Computed values

the reaction Al(CH3)2Cl* → Al(CH3)Cl* + CH3* on Al/Ni-terminated NiAl(110) precovered with 3.0 Me-amd per nm² (1.64 nm² cell, Me-amd: N,N'-dimethylacetamidinate) was studied in r2SCAN+rVV10//rev-vdW-DF2 (remark: the same calculation in rev-vdW-DF2 missed its lab check on clean surfaces' barriers; it binds differently on the clean surface; the clean surface's cell may differ in width), where its transition-state energy relative to that on the clean surface, both referenced to the gas phase equals 0.88 eV.
the insertion reaction SiBr4 + SiHCl → SiHBrClSiBr3 in the gas phase was studied in ωB97M-V//ωB97X-D3(BJ), where its Eckart tunneling coefficient of the highest-lying transition state at 100 °C equals 1, its Eckart tunneling coefficient of the highest-lying transition state at 200 °C equals 1, its Eckart tunneling coefficient of the highest-lying transition state at 300 °C equals 1 and its Eckart tunneling coefficient of the highest-lying transition state at 400 °C equals 1.
Within LAK on r2SCAN geometries, AlAs (F-43m) with C on 1.56% of the As sites (3.4×10²⁰ cm⁻³) (periodic array of neutral dopants, at the undoped r2SCAN lattice, no spin-orbit coupling) (remark: not checked against measurements) is found to have a Fermi energy below the valence band edge for jellium doping of the pure host to the same hole density of 0.092 eV.
Within r2SCAN+rVV10 on rev-vdW-DF2 geometries, an ordered monolayer of the phosphonic acid C6H6F9O3P (R-PO(OH)2 → RPO3H* + ½ H2, R = 1H,1H,2H,2H-perfluorohexyl) on bare Rh(111) (remark: this kind of calculation missed its lab check) is found to have a most favourable monolayer density in terms of energy per molecule (of 2.3, 2.68 and 3.22) of 3.22 molecules/nm².
Within BEEF-vdW on rescaled rev-vdW-DF2 geometries, outward diffusion of S at the ferromagnetic Co(0001) surface (2.1 S atoms/nm², from its most stable site 2.15 to 4.3 Å deep to that on the surface) (remark: not checked against measurements; metastable, as a structure with a displaced host atom lies lower; the saddle leads to a state with a displaced host atom; not the effective barrier, as the route passes a lower minimum that would trap the atom) is found to have a transition-state energy relative to the initial state, excluding zero-point energy of 0.13 eV.
A Rh interstitial in Ta (Im-3m) was studied in PBEsol on r2SCAN geometries (remark: not checked against measurements), where its Rh defect formation energy (reference: elemental bulk Rh) equals 3.08 eV.
the Si2Cl6* → SiCl2SiCl3* + Cl* step on Si-terminated Mo3Si(110) at a PF3 precoverage of 3.0 nm⁻² (1.35 nm² cell) was studied in rev-vdW-DF2 (remark: this method missed its lab check on clean surfaces' barriers; the layer rearranges into a higher form than its reference, and a lower one may exist; it binds differently on the clean surface; the clean surface's value is doubtful), where its transition-state energy relative to that on the clean surface, both referenced to the gas phase equals 0.40 eV.
The reaction SiH4 → SiH3* + H* (dissociative adsorption) on bare α-Al2O3(0001) (1.37 nm² cell) was studied in transition-state theory on HSE06-D3(BJ)//r2SCAN+rVV10 (remark: r2SCAN+rVV10 missed its lab check on barriers; other bonds change too), where its base-10 logarithm of the forward reaction rate constant (s⁻¹) from the adsorbed complex at 400 °C equals 9.2.
the sublimation 1/2 Zn2(C9H18NO)2(Et)2(s) → ZnC11H23NO(g) (C9H18NO has SMILES CC1(C)CCCC(C)(C)N1[O-]) (molecular crystal, space group P-1, 1 formula unit per primitive cell, an ordered model of a disordered crystal) was studied in rev-vdW-DF2 (remark: this method missed its lab check on differences between like compounds; this functional's sublimation energies depend on the pseudopotentials), where its sublimation energy at 0 K without ZPE equals 124.9 kJ/mol and its ΔH_sub(298 K) equals 121.6 kJ/mol.
An ordered monolayer of the carboxylic acid C9H18O2 (R-COOH → RCOO* + ½ H2, R = octyl) on theta-TaN(0001) terminated by Ta (5.38 molecules per nm², 2 per cell) was studied in rev-vdW-DF2 (remark: this kind of calculation missed its lab check; a carboxylate has bent over, and binds through its carbon too), where its monolayer height, measured from the uncoated surface's highest atom to the molecules' highest atom with H omitted equals 11.2 angstrom.
A Pt interstitial in hexagonal La2O3 (P-3m1) was studied in DD-RSH-CAM (remark: this charge state isn't settled), where its d_NN(Pt–La) at q = -2 equals 2.67 angstrom.
An In atom (with a share of the trapped electrons; neighbours O at 2.08, 2.23, 2.29 and 2.34 Å; nearest metal In at 2.87 Å; 2.04 Å from the defect) at an O vacancy holding one H (charge -1; as H on metal; the missing O was bonded to 4 In; nearest metals In at 2.0 Å, In at 2.1 Å, In at 2.3 Å, In at 2.4 Å and In at 3.8 Å) in amorphous In-Ga oxide (In:Ga = 1:1) was studied in LAK ΔSCF on r2SCAN geometries (remark: not checked against measurements; a learned potential made the glass; it may ionize in a larger cell; metals trap two of the electrons, and in HSE06 such forms are almost never as stable as charge +1; without the cell's charged background, about 0.2 eV higher per unit of positive charge), where its core-electron binding energy shift ΔCEBE of In 3d from the In mean in the defect-free film equals -0.92 eV.
Within HSE06 ΔSCF on r2SCAN geometries, a Zn atom (neighbours O at 1.93, 2.04 and 2.11 Å; H at 1.70 Å; nearest metal Zn at 2.73 Å; 1.7 Å from the defect) at an O vacancy holding one H (charge +1; as H on metal; the missing O was bonded to 1 In and 2 Zn; nearest metals Zn at 1.9 Å, In at 1.9 Å, Zn at 2.4 Å, In at 3.4 Å and In at 3.5 Å) in In-Zn-O in the amorphous phase (In:Zn at. ratio 2:1) (remark: not checked against measurements; a learned potential made the glass; without the cell's charged background, about 0.2 eV higher per unit of positive charge) is found to have a core-electron binding energy shift ΔCEBE of Zn 2p from the Zn mean in the defect-free film of 0.87 eV.
The reaction Zr-O + HCl → Zr-Cl + H-O of one molecule with one Zr-O bond in Zr2Al2O7 in non-crystalline form (at one 2.17 Å bond picked for a low transition state and for a low product, with the attacked Zr bonded to 7 O, and the leaving O to 1 Al and 2 Zr at angles of 99° and 138° to the bond, in the product) was studied in r2SCAN+rVV10 (remark: a learned potential made the glass; other bonds change too; the molecule falls apart with no barrier; the attacked bond doesn't fully break), where its distance between the attacked Zr and the leaving O equals 2.41 angstrom, its internuclear distance r between the attacked zirconium and the chlorine of the attacking molecule equals 3.06 angstrom, its distance of the transferred hydrogen atom from the molecule's chlorine atom equals 2.69 angstrom and its distance between the leaving-group oxygen and the transferring hydrogen equals 0.98 angstrom.
SiCl4* on C6H6-precovered Si-terminated t-MoSi2(112) (1.8 C6H6 per nm²) (1.65 nm² cell) was studied in optB88-vdW//rev-vdW-DF2 (remark: the same calculation in rev-vdW-DF2 missed its lab check on clean surfaces; the clean surface's cell may differ in width), where its ΔE_ads relative to the clean surface (positive = weaker adsorption) equals -0.20 eV.
Ga on Hf's site next to interstitial H in HfZrO4 (Pc) (an ordered alloy, in its lowest form at each charge) was studied in HSE06 (remark: not checked against measurements), where its V_rel (q = -2, E_F = VBM) equals 3.2 Å³, its charge-state -2 relaxation volume, Fermi level pinned to the conduction band edge equals -0.3 Å³, its gradient of formation energy against tensile biaxial strain, (001) plane, charge -2, p-type limit (E_F at VBM) equals -48 meV/% and its formation energy strain slope, uniaxial tension ∥ [100], q = -2, E_F − E_VBM = 0 equals 29 meV/%.
the reaction CH3OH* → CH2OH* + H* on Ru(0001) precovered with 2.5 acac per nm² (1.59 nm² cell, acac: acetylacetonate) was studied in r2SCAN+rVV10//rev-vdW-DF2 (remark: the same calculation in rev-vdW-DF2 missed its lab check on clean surfaces' barriers; the barrier may be too high, as the path starts above the reactants' lowest state), where its activation energy from the adsorbed reactant equals 1.29 eV, its reverse barrier referenced to the products adsorbed separately equals 1.27 eV and its transition-state energy relative to the gas-phase reactant equals 0.28 eV.
The band of the O-H stretch of OH bonded to Ga and Ti (one mode per cell) at the reacting site after the step O-H* + TiCl4 → O-TiCl3* + HCl on amorphous InGaZnO4 with 6.9 OH per nm² (1.2 nm² cell) was studied in r2SCAN+rVV10 (remark: not checked against measurements; one small patch, and a learned potential made the glass; the product may have lower forms), where its IR intensity per cell with the field normal to the surface equals 28 km/mol.
A C atom (bonded to O, and to Ti of the surface) of intact adsorbed CO on bare anatase-phase TiO2 (101) substrate (coverage 0.86 per nm²) was studied in PBEsol ΔSCF on r2SCAN+rVV10 geometries (remark: not checked against measurements; less sure, as electrons probably drifted into a level that the hole pulls down), where its C 1s binding energy shift relative to C bonded to O in gas-phase CO equals -2.30 eV.
Within RPBE on r2SCAN geometries, the recoil ejection of SiCl from the surface of Si0.5Ge0.5(100)-(2×1), with one H on each dimer atom, then modified (H replaced by Cl: 6.5 per nm²) (kick along the outward normal to the group SiCl as a whole, which has 3 Si-Ge bonds to the surface and whose Si lies 2.03 Å below the highest atom, 1.22 nm² cell at 0 K) (remark: not checked against measurements) is found to have a single-point removal energy of neutral SiCl with no geometry optimization of 4.58 eV.
a bilayer of GaSe-type GaInSe2 (Se-Ga-In-Se from the bottom) on SnSe2 in AbC AbbA stacking (sites lettered from the bottom, anions in capitals, strained to a common lattice) was studied in optB86b-vdW (remark: not checked against measurements), where its calculated band gap E_g equals 0.5 eV.
amorphous indium gallium zinc oxide (In:Ga:Zn = 1:4:1 in atomic ratio) with interstitial fluorine (at a site where it rests at charge -1 as a fluoride ion, with F bonded to Ga at 1.83 Å, Zn at 2.46 Å, Fermi level at the conduction band minimum, against ½F2) was studied in r²SCAN (remark: a learned potential made the glass; not checked against measurements; one site in one model), where its defect formation energy E^f[X^q] for q = -1 equals -3.91 eV.
Within r²SCAN, an In atom (neighbours O at 2.07, 2.11, 2.12, 2.14 and 2.53 Å; nearest metal Ga at 3.05 Å; 4.14 Å from the defect) at an O vacancy with one H 2.1 Å away (charge 0; as H on metal; the missing O was bonded to 1 In, 1 Ga and 2 Zn; the metals nearest to the vacant site are Zn at 1.6 Å, Zn at 1.9 Å, In at 2.2 Å, Ga at 3.0 Å and Ga at 3.5 Å) in amorphous In-Ga-Zn-O (In:Ga:Zn = 1:1:2) (remark: a learned potential made the glass; it may ionize in a larger cell; this form is never the stable one in HSE06) is found to have a l = 0 component of the spin population in the atom's PAW augmentation sphere of 0.003 electrons, a n_p↑ − n_p↓ within the atomic PAW sphere of 0.002 electrons and a l = 2 spin population in the atom's PAW augmentation sphere of 0.000 electrons.
Within PBEsol, the band of the N-H stretch of weakly hydrogen-bonded NH bonded to two Si (2 modes per cell) at the reacting site before the step Ru(chd)(CO)3 → Ru(chd)(CO)2* + CO (chd = 1,3-cyclohexadiene) on β-phase Si3N4 (0001) surface with areal densities of 6.0 NH2/nm² and 6.0 NH/nm² (1.5 nm² cell) is found to have a mean length of the bonds involved in the stretch of 1.040 angstrom.